SCAN+rVV10 gives TlC4O2F2 (P-1) a computed width of the largest electronic gap close to E$_F$ of 3.228 eV and a computed energy gap between occupied and unoccupied states of 3.228 eV.

LDA gives Sc$_4$Zr$_2$Al$_2$SiC (I4/mmm) (remark: doubtful: it includes the strain energy of another functional's geometry) an enthalpy of formation of -0.35 eV/atom.

HSE06 predicts that phosphorus incorporated on the selenium sublattice (P$_\text{Se}$) in RbPt$_2$Se$_3$ (R$\bar{3}$m) (1 in 12) (remark: doubtful: it includes the strain energy of another functional's geometry) has a ΔE$_{sub}$ of 1.02 eV.

HSE03 gives the (010) surface plane of ZrVS$_4$ (Pc) (18.1 Å film) a CBM depth below vacuum of 5.30 eV.

PBEsol predicts that LaAgZn2 (Pnma) has an average volume per atom of 20.0 Å3/atom.

LDA predicts that a slab model of the (110) surface of MgRu$_2$Al$_3$ (about 9 Å thick (on the ordered crystal's own axes)) has a N(E) within ~0.2 eV of E$_F$ of 0.549 states/eV per atom.

SCAN+rVV10 predicts that a neutral Hf vacancy in K2PbHfSe4 (P2/m) (32-atom cell, from the pure elements) (remark: doubtful: it includes the strain energy of another functional's geometry) has an E$_f$ of 6.58 eV.

HSE06 gives Nb substituting for Ta (site 1 of 2) in TiTaC (R3m) (1 in 8) a N(E) within ~0.4 eV of E$_F$ of 0.444 states/eV per atom.

r2SCAN gives vanadium incorporated on the niobium sublattice in Ti$_3$NbGe$_8$ (C222) (1 in 4) a N(E) within ~0.4 eV of E$_F$ of 0.319 states/eV per atom.

B1WC predicts that a neutral tellurium-on-selenium antisite defect (Te$_\text{Se}$) in Bi$_3$Te$_2$Se (P$\bar{3}$m1) (36-atom cell) (remark: doubtful) has a computed width of the largest electronic gap close to E$_F$ of 0.228 eV and a computed energy gap between occupied and unoccupied states of 0.228 eV.

LDA gives a neutral yttrium vacancy (V$_\text{Y}$) in Y$_2$Sn$_3$Sb (I4$_1$/amd) (24-atom cell, from the pure elements) (remark: doubtful: it includes the strain energy of another functional's geometry) an E$_f$ of 3.82 eV.

rigid-ion Morse (force field) gives gadolinium scandate (P2$_1$/m) a softest optical mode frequency at q = 0 (negative if unstable) of 88.77 cm^-1.

PET-OMAD-S (machine-learned potential) predicts that a neutral N interstitial in YPdAl5 (P4/mmm) (28-atom cell, from the pure elements) has an E$_f$ of -0.92 eV.

r2SCAN gives the (010) surface plane of CsHgBrI$_2$ (P2$_1$/m) (13.4 Å film) a computed direct band gap of 2.643 eV.

PBEsol gives Na$_3$Ba$_3$PBi$_2$ (P$\bar{6}$2m) a computed E$_{gap}$ of 0.39 eV.

r2SCAN predicts that the (10$\bar{1}$0) surface plane of Ca$_2$Pd$_6$Ge$_3$ (P$\bar{6}$2m) (12.6 Å film) has a vacuum work function of 3.64 eV.

r2SCAN gives neutral interstitial selenium (Se$_\text{i}$) in Cd$_6$S$_2$Se$_3$Te (P3m1) (48-atom cell) a computed width of the largest electronic gap close to E$_F$ of 0.346 eV and a computed energy gap between occupied and unoccupied states of 0.346 eV.

PBEsol+D3 predicts that the (11$\bar{2}$0) surface plane of In$_3$Al$_2$PSb$_4$ (R3m) (4.4 Å film) has a CBM depth below vacuum of 3.53 eV.

SevenNet-0 (machine-learned potential) gives BaMgAsH (P3m1) a bulk modulus K of 35 GPa.

r²SCAN+D3(BJ) predicts that a neutral antimony vacancy (V$_\text{Sb}$) (site 1 of 2) in MgSb$_4$Te$_7$ (P$\bar{3}$m1) (48-atom cell) has a computed width of the largest electronic gap close to E$_F$ of 0.458 eV and a computed energy gap between occupied and unoccupied states of 0.000 eV.

PBEsol predicts that the (11$\bar{2}$0) surface plane of Mg$_2$Pd$_4$In$_3$ (P$\bar{3}$m1) (9.1 Å film) has a γ$_{surf}$ of 0.99 J/m^2.

SevenNet-0 (machine-learned potential) predicts that strontium monofluorophosphate (P2$_1$/c) has an enthalpy of formation of -2.90 eV/atom.

PBEsol predicts that cobalt incorporated on the platinum sublattice (Co$_\text{Pt}$) in PtNi$_3$CuAl$_3$ (P4mm) (1 in 4) has a N(E) within ~0.4 eV of E$_F$ of 0.468 states/eV per atom.

BEEF-vdW predicts that a 2D sheet of SrH$_2$S$_2$ (P$\bar{3}$m1) (1 layer) has a CBM depth below vacuum of 1.93 eV.

HSE06 predicts that a neutral niobium vacancy (V$_\text{Nb}$) in TiNbO$_4$ (Pmma) (24-atom cell) has a N(E) within ~0.4 eV of E$_F$ of 0.077 states/eV per atom, a spin polarization around the Fermi energy of -100 %, a total spin moment per cell of 1 μB and a largest local spin magnetic moment μ$_{spin}$ of 0.423 μB.

N12 gives a (101) film of CaY4Pt5 (about 10 Å thick ({510} on the underlying cubic axes)) a N(E) within ~0.2 eV of E$_F$ of 0.569 states/eV per atom.

r2SCAN predicts that iron incorporated on the ruthenium sublattice (Fe$_\text{Ru}$) in Sr$_3$CoRuO$_6$ (R$\bar{3}$c) (1 in 4) has a ΔE$_{sub}$ of -0.82 eV.

MGGAC predicts that indium incorporated on the tantalum sublattice (In$_\text{Ta}$) in wolframite-type scandium tantalate (1 in 8) has a total spin moment per cell of 2.004 μB and a largest local spin magnetic moment μ$_{spin}$ of 0.695 μB.

HSE06 predicts that CsKS (P4/nmm) has a lattice parameter a of 5.142 angstrom, a cell length c of 8.265 angstrom, a theoretical density of 3.101 g/cm^3, a ⟨d$_{NN}$⟩ of 3.247 angstrom and a smallest interatomic separation of 3.163 angstrom.

PET-OMAD-S (machine-learned potential) gives Mg$_2$InN (P6$_3$/mmc) an average volume per atom of 16.6 Å3/atom.

r²SCAN+D3(BJ)-ATM predicts that MgY3Cu8 (Cm) has a N(E) within ~0.4 eV of E$_F$ of 0.559 states/eV per atom.

r2SCAN predicts that V$_2$WFe (Fm$\bar{3}$m) has a lattice parameter a of 5.924 angstrom.